| Compound | Symmetry | System | Method | Remark | Result |
|---|---|---|---|---|---|
| InAl7N8 | Cm | K_In, alloy with an ordered atomic arrangement | DD-RSH-CAM | - | double donor level (2+/+) above Ev 1.17 eV; double donor level (2+/+) below Ec 4.06 eV; donor level (+/0) above Ev 1.82 eV; donor level (+/0) below Ec 3.41 eV; acceptor level (0/-) above Ev 2.42 eV; acceptor level (0/-) below Ec 2.80 eV |
| elemental silicon-I | - | Zn_Si-Bi_Si, charge -1, atom: Si with 1 Zn at 2.32 Å and 3 Si at 2.33 to 2.34 Å, 2.3 Å from the defect | r2SCAN ΔSCF | such values missed their lab check; one k-point can split like atoms by about 0.3 eV; the frozen core may make Si's shifts 10 to 20% too large | Si 2p core-level shift relative to the perfect crystal -0.97 eV; initial-state term of ΔEB(Si 2p) (defective minus perfect crystal) -0.94 eV; final-state contribution to the Si 2p core-level shift relative to the perfect crystal -0.03 eV |
| Cu located at the Σ5 (001) twist grain boundary of bcc Mo | - | one impurity atom per 0.99 nm² | GGA-PBEsol | the same calculation in r2SCAN missed its lab check | solute segregation energy to the lowest-energy site from a substitutional site in bulk Mo (negative if bound) -0.80 eV |
| a 6-atom Mo cluster on Ta(110) | - | unreacted with the surface | r2SCAN+rVV10 | this method missed its lab check | energy of the heaped or upright form less the flat-lying form 1.54 eV |
| the reaction CH3N* → CH3* + N* on Ru/Si-terminated CsCl-type RuSi(110) | - | - | harmonic transition-state theory on optB88-vdW//rev-vdW-DF2 | the same calculation in rev-vdW-DF2 missed its lab check on barriers | log₁₀ of the forward rate constant kf (s⁻¹) at 200 °C -6.1; log₁₀ of the forward rate constant kf (s⁻¹) at 300 °C -2.7; log₁₀ of the forward rate constant kf (s⁻¹) at 400 °C -0.3; log10 of the backward rate constant in site⁻¹ s⁻¹ at 300 °C and unit coverages 2.3 |
| interstitial hydrogen in amorphous indium gallium zinc oxide (In:Ga:Zn = 2:1:2) | - | S3 (161-atom structural model) | HSE06 (relaxed in HSE06) | a learned potential made the glass; not checked against measurements; the RPA puts such levels lower in energy | charge transition level ε(+1/-1) below the CBM using the lowest-energy site of each charge state (-1 state restricted to the hydride) -1.06 eV; thermodynamic (+1/-1) level measured downwards from the conduction band minimum, with the site optimized separately for each charge state -0.74 eV |
| reaction ScCp2Cl(g) + 2 [AlI3]2(g) + 7 H2(g) → Al3Sc(s) + AlCl(g) + 2 CpH(g) + 12 HI(g) | - | - | RPBE//rev-vdW-DF2 | this method missed its lab check, putting depositions too far uphill | ΔEel for the reaction 14.41 eV; ΔrG at 200 °C, pi = 1 bar for every gas 10.30 eV; ΔrG at 300 °C, pi = 1 bar for every gas 9.52 eV; ΔrG at 400 °C, pi = 1 bar for every gas 8.76 eV |
| gaseous Nb(NEt2)2⁺ | - | triplet, rearranged, cation of: bis(diethylamido)niobium | PBE0-D3(BJ)//ωB97X-D3(BJ) | the singlet is spin-contaminated, so the true gap is probably about twice this | Eel(S = 0) − Eel(S = 1) 0.14 eV |